First-principles data

## inward transport of phosphorus atoms at the (100)-oriented palladium surface, 1.6 P atoms per nm², from the lowest-energy adsorption site to the lowest-energy subsurface site at depth ≤ 2.15 Å
rev-vdW-DF2 results
remark: not checked against measurements; the highest saddle was missed, so the barrier is only a lower bound; the saddle leads to a state with a displaced host atom
pre-exp. factor (300 °C): 5.2e+12 s⁻¹